{"compound": "bare (1̄11) surface of monoclinic ZrO₂", "system": "Zr atom (bonded to 3 N, H and 5 C, and to O of the surface) of intact adsorbed ZrCp(NMe2)3, coverage 0.75 per nm²", "method": "HSE06 ΔSCF on r2SCAN+rVV10 geometries", "remark": "its lab check passed, but had no case like this; its calibration, in a metal, may not carry over; less sure for a transition metal in a compound", "Zr 3d5/2 binding energy (referenced to the vacuum level of the adsorbate-free surface, calibrated to one measured line) [eV]": 186.85}